Calculated properties

Task: estimate the HSE06@PBE result for the (112̄0) surface of Li₃AgPCl (R3m, no. 160) (3.5 Å thin film).
Answer: ionization potential 3.87 eV

Q: What does GGA-PBEsol give for the (001) surface of pyrite-type HAlO₂ (4.8 Å thin film)?
A: The ionization potential is 6.82 eV.

Task: estimate the revPBE result for a (110)-oriented film of ZnSe (zinc selenide) (~8 Å thick, outermost Se replaced by Te).
Answer: ionization potential 4.94 eV

Q: What does revTPSS give for a freestanding sheet of SnO (tin oxide) (Pmn2₁, no. 31) (number of layers: 4)?
A: The ionization potential is 4.97 eV.
Measurements on SnO (P4/nmm) find an ionisation energy of 4.65 eV (film, p-type, measured in air, photoelectron spectroscopy in air).